Task: estimate the ωB97X-D3(BJ) result for the gas-phase protolysis CrO2Cl2 + CH3CH(CH3)OH → CrO2(CH3CH(CH3)O)Cl + HCl.
Answer: length of the reacting Cr–Cl bond in the first reactant 2.11 angstrom, Mayer bond order of the reacting Cr-Cl bond in the first reactant 1.05, Hirshfeld charge q_Cr in reactant 1 0.70 e, d(H–O) of the reacting bond in the second reactant 0.96 angstrom and Mayer bond order of the reacting H-O bond in the second reactant 0.98